Relaxed structures from a DFT study of the recoil ejection of Br from the surface of a rearranged form of amorphous InGaZnO4 with OH, then modified (OH replaced by Br: 1.7 per nm²)

They can include metastable forms, forms that only their symmetry keeps from distorting, and reference structures, such as a clean host or a free molecule. Many lattices were held, and may come from another functional. Learned potentials proposed many of the starting structures, and made any amorphous part.

A slab (2 Br, 12 Ga, 12 H, 12 In, 53 O and 12 Zn atoms), relaxed in r2SCAN with the first 49 atoms held:
103
Lattice="10.829 0 0 0.3179 10.7511 0 0 0 26" pbc="T T F"
H 6.159 1.301 2.038
H 9.985 6.903 2
O 6.706 1.677 2.732
H 1.831 8.44 2.737
O 10.09 6.826 2.95
O 8.868 9.608 3.05
H 6.772 5.285 3.134
O 2.513 8.651 3.381
H 3.297 10.146 3.561
Zn 3.717 7.121 3.902
Zn 6.086 3.032 4.03
O 6.423 4.947 3.963
O 2.601 5.678 4.016
In 7.698 0.346 4.124
Zn 0.766 6.134 4.088
Ga 9.493 8.29 4.071
O 3.888 10.652 4.162
O 5.386 7.717 4.442
O 4.489 2.702 5.114
O 0.259 7.92 5.051
O 1.716 3.176 5.243
Zn 1.709 9.127 5.236
Ga 4.83 9.322 5.173
O 7.258 2.042 5.269
In 2.622 1.39 5.402
H 9.552 5.044 5.396
O 10.501 5.272 5.447
O 6.345 10.305 5.376
O 8.415 7.617 5.45
In 3.377 4.463 5.578
In 6.727 6.307 5.645
O 9.246 10.389 5.787
O 0.994 0.127 5.881
O 3.435 8.629 6.243
In 5.629 1.426 6.6
O 8.09 4.944 6.619
O 4.987 5.459 6.582
Ga 10.218 0.599 6.681
O 9.913 2.411 6.734
Zn 8.079 2.971 6.749
In 10.23 7.105 6.838
In 7.68 9.351 6.783
In 0.573 3.853 6.89
O 3.678 0.929 7.12
O 2.184 5.177 7.183
Zn 4.381 7.154 7.381
O 6.287 7.765 7.385
O 6.467 2.804 7.964
Zn 2.419 8.977 7.968
O 0.549 8.542 7.81
O 6.613 0.111 8.014
O 1.45 2.215 8.156
Zn 5.769 4.61 8.227
O 10.399 5.437 8.213
O 9.879 0.313 8.542
O 8.746 8.271 8.453
Ga 2.889 1.215 8.771
Ga 8.77 4.889 8.862
O 3.36 7.418 8.953
Ga 7.069 7.55 9.075
Ga 10.233 9.286 9.101
O 7.14 5.719 9.234
O 8.824 3.014 9.346
In 2.395 5.436 9.253
O 2.857 10.234 9.333
In 7.355 1.426 9.406
In 10.718 2.179 9.487
O 4.295 4.567 9.508
O 6.08 8.616 10.216
Zn 4.117 8.668 10.269
O 3.481 1.907 10.393
O 1.088 3.885 10.43
H 1.06 7.371 10.649
Ga 4.685 3.285 10.746
O 11.057 8.91 10.68
O 8.046 0 10.805
O 1.368 6.44 10.785
O 6.447 2.764 10.891
O 9.168 5.053 10.879
Zn 1.72 10.15 11.003
O 0.471 1.117 11.201
Ga 7.193 9.456 11.475
Ga 0.161 5.212 11.557
Ga 7.835 3.733 11.653
O 8.306 8.046 11.809
O 3.088 9.06 11.847
Zn 9.459 0.622 12.019
In 1.959 2.543 11.962
O 3.741 3.795 12.291
Ga 8.438 6.29 12.28
O 8.988 2.486 12.42
Zn 10.258 8.357 12.387
H 3.602 9.491 12.547
O 7.217 5.059 12.742
H 9.774 2.953 12.786
O 10.229 6.474 12.825
O 0.492 3.902 12.946
H 4.201 3.831 13.14
Br 5.979 10.359 13.212
O 10.244 10.04 13.33
H 0.577 4.266 13.837
H 11.02 10.3 13.847
Br 2.212 1.082 14.061
